a-In–Ga–Zn–O with cation ratio In:Ga:Zn = 2:1:3, O atom (bonded to 2 In and 1 Ga; to 2 In, 1 Ga and 1 Zn without the defect; 1.62 Å from the defect) at interstitial H (charge -1; as a hydroxyl; nearest metals Zn at 2.1 Å, Zn at 2.3 Å, Zn at 2.4 Å, In at 2.5 Å and In at 2.7 Å) by r²SCAN (remark: not checked against measurements; a learned potential made the glass; the structure isn't a minimum in HSE06; metals trap two of the electrons, and in HSE06 such forms are almost never as stable as charge +1; includes a lasting rearrangement of the glass; without the cell's charged background, about 0.2 eV higher per unit of positive charge; with the core hole its sign may differ) → initial-state O 1s binding-energy shift (relative to its element's mean in the defect-free film) -0.27 eV, initial-state O 1s binding-energy shift (relative to the same atom without the defect) -0.09 eV
surface reaction CH3CH2I* → CH2CH2I* + H* over Ir(111) at a Me-amd coverage of 2.5 per nm², 1.61 nm² cell, Me-amd: N,N'-dimethylacetamidinate by harmonic transition-state theory on optB88-vdW//rev-vdW-DF2 (remark: the same calculation in rev-vdW-DF2 missed its lab check on clean surfaces' barriers) → log10 of the forward rate constant in s⁻¹ (200 °C) 5.1, log10 of the forward rate constant in s⁻¹ (300 °C) 6.4, log10 of the forward rate constant in s⁻¹ (400 °C) 7.3, log10 of the backward rate constant in s⁻¹ (300 °C, per site at unit coverages) 4.5, log10 of the reaction probability per collision from the gas (300 °C, if the layer doesn't block it) -3.2
monoclinic hafnium dioxide (space group P2_1/c), Ta substitutional on Hf paired with a N substitutional on O, O site in a shell of 3 Hf, mean radius 2.08 Å, charge states +2 and +1 with net moments of 0 μB and 1 μB respectively by HSE06 (remark: one charge is never the lowest (negative U); a lower electronic state was found; such energies were too low in their lab check) → vertical emission energy if radiative (electron capture at charge +2) 0.54 eV
anatase titania (space group I4_1/amd), Mn substitutional on Ti, charge -1, spin 2, about D2d symmetry, nucleus: Ti with 6 O at 1.92 to 2.02 Å, 3.02 Å from the atom with the most spin, mean of 4 alike by HSE06 (remark: not checked against measurements) → quadrupole coupling eQVzz/h of ⁴⁷Ti -3.35 MHz, field-gradient asymmetry η 0.82
β-gallia (space group C2/m), Os substitutional on Ga, Ga site in a shell of 6 O, mean radius 2.00 Å, charge states +2 and +1 with net moments of 3 μB and 2 μB respectively by HSE06 (remark: such values missed their lab check) → emission width at 0 K (electron capture at charge +2) 0.53 eV
amorphous In-Zn oxide (In:Zn = 1:2), O atom (bonded to 2 In and 2 Zn; 3.73 Å from the defect) at an O vacancy holding two H (charge +2; as one H on metal and a hydroxyl; the missing O was bonded to 2 In and 2 Zn; nearest metals In at 2.1 Å, Zn at 2.1 Å, Zn at 2.4 Å, In at 2.8 Å and Zn at 3.0 Å) by r²SCAN (remark: such values missed their lab check; a learned potential made the glass) → quadrupole coupling C_Q of ¹⁷O 2.52 MHz, field-gradient asymmetry η 0.54
gaseous ClO3, name: chlorine trioxide by binary-encounter-Bethe (BEB) theory on G0W0 levels//ωB97X-D3(BJ) (remark: this method missed its lab check) → peak total electron-impact ionization cross section 6.86 Å²
pristine W(110), surface W atom (bonded to 10 W, and to Cl and Zr of the adsorbate; 0.1 Å above the adsorbate-free surface's top heavy atom; one of 4 alike) beside intact adsorbed ZrCl4, adsorption density 0.88 nm⁻² by RPBE ΔSCF on r²SCAN+rVV10 geometries (remark: its lab check passed, but had no case like this; partly dissociated, with a bond stretched by over 18%) → core-level W 4f7/2 binding energy (from the Fermi level, calibrated to one measured line) 31.26 eV, core-level W 4f7/2 binding-energy shift (relative to the substrate's own line) -0.13 eV